When W-site Ag (Ag$_{\mathrm{W}}$) in WV$_{2}$O$_{6}$ [P4$_{2}$/mnm, #136] (1 in 4) is calculated with r2SCAN, the electronic density of states near the Fermi level (within about 0.4 eV) is 0.314 states/eV per atom, the spin polarization around the Fermi energy is 93.39 %, the total spin moment m$_{s}$ of the cell is 11 μ_B and the largest single-site spin moment (m$_{max}$) is 1.580 μ_B.